Simulation summary

Within DFT-PBEsol, orthorhombic yttrium monosilicide in Cmcm, #63 is found to have a density of states within about 0.4 eV of the Fermi level of 0.590 states/eV per atom, a shear modulus (Hill average) of 65.86 GPa, a Young's modulus (Hill average) of 159.6 GPa, a Poisson's ratio (Hill average) of 0.212, a longitudinal speed of sound in a polycrystal of 6.255 km/s and a transverse speed of sound in a polycrystal of 3.783 km/s.
FrLuS2 in P63/mmc was studied in PET-MAD-S 1.6 (machine-learned potential), where its shear modulus (Hill average) equals 25.10 GPa, its Young's modulus (Hill average) equals 63.36 GPa, its elastic constant C11 equals 84.09 GPa, its elastic constant C12 equals 26.20 GPa, its elastic constant C13 equals 20.18 GPa and its elastic constant C33 equals 98.58 GPa.
Within DFT-r2SCAN, a neutral tellurium monovacancy in cubic La₄PoTe₃ in Pm-3m, #221 (32-atom cell, from the pure elements) is found to have a defect formation energy of 4.51 eV.
Chlorine incorporated on the tellurium sublattice (site 3 of 7) in monoclinic Zn₂Hg₃Cd₂Te₇ in Cm, #8 (1 in 21) was studied in PET-OMat-S (machine-learned potential), where its substitution energy equals -0.53 eV.